Computed values

Calculations on an O atom (bonded to 4 Zn at 1.95 to 2.06 Å) in amorphous In-Zn oxide (In:Zn = 1:2) (defect-free, quenched sample 4) with r²SCAN with semicore states (remark: such values missed their lab check; a learned potential made the glass) yield a ¹⁷O quadrupole coupling C_Q (eQV_zz/h) of 2.09 MHz.

Calculations on a hafnium atom occupying a silicon lattice site in nickel disilicide (space group Fm-3m, #225) with PBEsol on r²SCAN geometries (remark: not checked against measurements) yield a heat of solution of hafnium (references: bulk Hf and bulk Si) of 0.32 eV.

Calculations on C on Si's site next to Hf on Si's site in β-Si3N4 (space group P63/m) (charge -3, spin 1/2, about C1 symmetry, nucleus: Si with 4 N at 1.70 to 1.74 Å, 2.6 Å from the atom with the most spin) with PBEsol on HSE06 geometries yield a ∫(ρ↑ − ρ↓) dV over the atom's Voronoi cell of 0.021 electrons.

With r2SCAN, we obtain for (Ca, Zr)-codoped w-GaN with Ca on 16.7% and Zr on 16.7% of cation sites ((0001) film at -2% biaxial strain, one quasi-random Ga32Ca8Zr8N48 cell) (remark: not checked against measurements) an ε⊥(0) relative to c at fixed strain of 11.39 and an ε33^S (static) of 13.41.

With r²SCAN+rVV10, we obtain for the band of the Si-O stretch of OH bonded to Si (mixed with the bend of OH bonded to Si; motion of the slab's own bonds; 7 modes per cell) at the reacting site before the step O-SiMe3* + Al2Me6 → O-Al2Me5* + SiMe4 (earlier: SiMe3(NMe2) binds at O-H and loses NMe2 as HNMe2) on α-cristobalite SiO₂(101) with a single-silanol density of 4.9 nm⁻² (1.6 nm² cell) a mean bond distance of the stretching bonds of 1.631 Å, a Cartesian interatomic force constant along the bond of 26.2 eV/Å² and a portion of the band attributable to the stated motion of 58 %.

Calculations on the band of the Si-H stretch of SiH bonded to four Mo (one mode per cell) at the reacting site after the step SiH3* → SiH2* + H* (earlier: SiH4 dissociates at its bond to H) on clean Mo(110) (1.1 nm² cell) with PBEsol (remark: not checked against measurements; the product may have lower forms) yield an absolute IR intensity A per cell (E-field perpendicular to the surface) of 28 km/mol.

With HSE06 + transition-state theory with r²SCAN prefactors, we obtain for H_i defect in amorphous In-Zn oxide, cation ratio In:Zn = 2:1 (168-atom sample no. 4) (remark: a learned potential made the glass; the activation energy is too high, to judge by measurements) a common logarithm of the defect's diffusion coefficient in cm² s⁻¹, charge state +1, 100 °C of -17.5, a common logarithm of the defect's diffusion coefficient in cm² s⁻¹, charge state +1, 200 °C of -14.2, a common logarithm of the defect's diffusion coefficient in cm² s⁻¹, charge state +1, 300 °C of -12.1 and a common logarithm of the defect's diffusion coefficient in cm² s⁻¹, charge state +1, 400 °C of -10.7.

Calculations on the reaction CH2C(CH2)NC* → CH2CCH2* + CN* on Ni-terminated δ-Ni2Si(100) (axes b < a < c) precovered with 7.6 Si per nm² (1.05 nm² cell) with optB88-vdW//rev-vdW-DF2 (remark: the same calculation in rev-vdW-DF2 missed its lab check on clean surfaces' barriers; the barrier may be too high, as the path starts above the reactants' lowest state) yield an intrinsic activation energy of the surface step, from the adsorbed reactant of 1.32 eV, an activation barrier for the back reaction starting from separately adsorbed products of 1.10 eV and a ΔEa,app (covered − clean), with gas-phase reference states of 0.20 eV.